First-principles data

Formula	Symmetry	Method	Fe-projected spin moment magnitude from a calculation with spin-orbit coupling [μ_B]	Pt-projected spin moment magnitude from a calculation with spin-orbit coupling [μ_B]	O-projected spin moment magnitude from a calculation with spin-orbit coupling [μ_B]	Total spin magnetization with SOC [μB per formula unit]
iron platinum oxide Fe3PtO	Pm-3m	r2SCAN meta-GGA	3.05	0.47	0.20	10.09